Computed values

DFT (r2SCAN) run on C dangling bond (backed by three Si) with added F near the interface of nitrided SiO2 on the polar faces of 4H-SiC, 1.0 Å into the 4H-SiC from interface 2, the C face, (000-1), of 4H-SiC against nitrided SiO2 (remark: one site in one model; the site was built around H, so may be tight; a lower structure may be missing; not checked against measurements) finished: binding energy (positive if bound) relative to interstitial F 7.3 Å into the 4H-SiC (Fermi level at the VBM of 4H-SiC) = 3.69 eV, binding energy (positive if bound) relative to interstitial F 7.3 Å into the 4H-SiC (Fermi level at mid-gap of 4H-SiC) = 3.64 eV, binding energy (positive if bound) relative to interstitial F 7.3 Å into the 4H-SiC (Fermi level at the CBM of 4H-SiC) = 1.06 eV